{"formula": "an O vacancy with 2 N in place of 2 O beside it near the interface of amorphous SiO2 on amorphous InGaZnO4", "case": "1.3 Å into the amorphous InGaZnO4 from interface 1", "xc": "r2SCAN", "remark": "one site in one model; a metastable level in HSE06; the glass itself may hold the carrier; the same calculation in HSE06 missed its lab check", "defect level (+1/0) above E_V of a-InGaZnO4 [eV]": 0.73}
{"formula": "interstitial H near the interface of Al2O3 on As-terminated In0.5Ga0.5As(001)", "case": "depth 1.6 Å in In0.5Ga0.5As from interface 2, bottom In0.5Ga0.5As(001) face (As-terminated) in contact with Al2O3, As coordination 1 at charge +1 and 1 at charge -1", "xc": "HSE06", "remark": "one site in one model; not converged with the cell's size; this method missed its lab check", "effective U for charge state 0 [eV]": -0.11}
{"formula": "m-HfO2", "case": "Ni-on-Hf substitution, net spin moment: 1 μB for charge -1, 2 μB for charge -2", "xc": "r2SCAN", "remark": "the spin is unsure", "mass-weighted displacement ΔQ between charge states -1 and -2 [amu^½ Å]": 2.10, "peak atomic displacement for the -1/-2 charge-state pair [Å]": 0.23}
{"formula": "amorphous SiO2 surface bearing 4.1 OH groups per nm²", "case": "reaction O-[C4H12NSi]* + Hf(NEtMe)4 → O-Hf(NEtMe)3* + [C4H12NSi]NEtMe (Hf(NEtMe)4 = tetrakis(ethylmethylamido)hafnium) at a full inhibitor layer of bis(dimethylamino)dimethylsilane (bound by SiMe2(NMe2)2 + H* → SiC4H12N* + C2H7N; 2.1 per nm²), 1.45 nm² surface unit cell", "xc": "r2SCAN+rVV10", "remark": "not checked against measurements; an unconfirmed saddle; one patch of a glass that a learned potential made; the slab has a lower form", "apparent barrier (transition state vs. separated reactants) [eV]": 1.51, "energy barrier with respect to the adsorbed state [eV]": 2.30}
{"formula": "Li in place of Al at the 180° domain wall on (10-10) in wurtzite AlN", "case": "the zigzag inversion boundary IDB*, charge -2, one defect per 93 Å² of wall, wall moving held flat", "xc": "r2SCAN on r2SCAN+rVV10 geometries", "remark": "not checked against measurements; the path didn't fully converge; uncorrected for its images' field, which can attract the wall", "activation energy of the single wall step that crosses the defect, taken in the easier direction [eV]": 2.358, "energy barrier for the domain wall to step through the defect in the harder direction [eV]": 2.814, "overall migration barrier of the domain wall past the defect in the easier direction [eV]": 3.385, "overall migration barrier of the domain wall past the defect in the harder direction [eV]": 3.453}
{"formula": "Al substituting for Rh at the asymmetric 52.2° grain boundary (3 -4 0)/(2 -11 10) (Σ75) in CsCl-type RhAl", "case": "lowest arrangement found, 1.5 antisite atoms per nm²", "xc": "RPBE", "remark": "not checked against measurements; a lower structure may exist", "total segregation energy divided by the number of antisite atoms (from substitutional sites in bulk RhAl, negative if bound) [eV]": -2.46}
{"formula": "Si on the Ni site at the (101) twin boundary in MnP-type NiSi", "case": "1 antisite/1.01 nm²", "xc": "PBEsol", "remark": "not checked against measurements; the fracture surfaces are metastable", "embrittling potency per antisite atom in the Rice-Wang model, in the sign convention negative = embrittler and positive = cohesion enhancer, antisite atom not moved from its as-cleaved site [eV]": -0.73}
{"formula": "gaseous TiCl3(NC4H8)", "case": "name: trichloro(pyrrolidino)titanium", "xc": "B2GP-PLYP-D3(BJ)//ωB97X-D3(BJ)", "remark": "not checked against measurements", "vertical IP [eV]": 9.17, "vertical electron affinity (VEA) [eV]": 1.23, "adiabatic electron affinity (EA_a) [eV]": 1.81, "vertical detachment energy of the anion [eV]": 2.21}
{"formula": "a C dangling bond (backed by three Si) near the interface of Al2O3 on 4H-SiC(0001)", "case": "1.0 Å into the 4H-SiC from interface 2, the C face, (000-1), of 4H-SiC against Al2O3, total charge +1, reaction: among the atoms of C-H + H in a bond of the channel, a step that breaks C-Si, C-H and Si-H and forms C-H, C-Si and O-Al", "xc": "HISS + transition-state theory with a kT/h prefactor", "remark": "one path at one site in one model; a more direct path may be much lower; the same calculation in HSE06 missed its lab check", "common logarithm of the forward rate coefficient in s⁻¹, with zero-point correction, at 125 °C": -1.3, "common logarithm of the forward rate coefficient in s⁻¹, with zero-point correction, at 400 °C": 4.8, "log10(k_reverse [s⁻¹]) at 125 °C, incl. ZPE": 5.3, "log10(k_reverse [s⁻¹]) at 400 °C, incl. ZPE": 8.6}
{"formula": "gas-phase reaction SiMe3 → SiMe2 + Me", "xc": "r2SCAN-D4//PBE0-D3(BJ)", "BDE at 298 K [kJ mol⁻¹]": 278.5}
{"formula": "isolated system of one neutral manganese atom and one neutral gallium atom", "case": "lowest electronic state found, relative to the separated-atom limit", "xc": "scalar-relativistic LDA", "remark": "not checked against measurements", "pair interaction energy at an interatomic distance of 0.25 Å [eV]": 8236.8, "pair interaction energy at an interatomic distance of 0.3 Å [eV]": 5336.9, "pair interaction energy at an interatomic distance of 0.35 Å [eV]": 3659.9, "pair interaction energy at an interatomic distance of 0.4 Å [eV]": 2538.7, "pair interaction energy at an interatomic distance of 0.45 Å [eV]": 1744.9, "pair interaction energy at an interatomic distance of 0.5 Å [eV]": 1228.6}
{"formula": "dissociative electron capture by gaseous SnH2(NH3) to form the SnH2⁻ anion and neutral NH3", "xc": "r2SCAN-D4//ωB97X-D3(BJ)", "remark": "not checked against measurements", "thermochemical reaction threshold ΔE(0 K) [eV]": -0.46}